Calculated properties

We ran PBEsol+D3 on K4NaLiB2P4 (space group Cm) (at 3 GPa) and found that its electron effective mass m* is 0.88 m0.
We ran LAK on monoclinic Sc<sub>2</sub>Ge<sub>2</sub>S<sub>7</sub> (space group C2/m) and found that its electron effective mass m* is 0.33 m0.
When rhombohedral AgGaS<sub>2</sub> (silver gallium sulfide) (space group R-3m) is calculated with PBEsol+D3 (remark: doubtful), the electron effective mass m* is 0.32 m0.
When C4H6O2 (space group Fdd2) (at 4 GPa) is calculated with r²SCAN, the electron effective mass m* is 1.57 m0.
When tetragonal RbClF (space group I4/mmm) is calculated with r²SCAN, the electron effective mass m* is 1.78 m0.
When Mg2TlSbN4 (space group Pmn21) is calculated with r²SCAN, the electron effective mass m* is 0.14 m0.
When rhombohedral Al<sub>7</sub>PAs<sub>6</sub> (space group R3m) (ε<sub>biax</sub> = -1% in the (0001) plane) is calculated with PBEsol, the electron effective mass m* is 0.31 m0.
When cubic BeZn<sub>3</sub>Se<sub>4</sub> (beryllium zinc selenide) (space group P-43m) (uniaxial [001] strain of +3%) is calculated with PBEsol, the electron effective mass m* is 0.13 m0.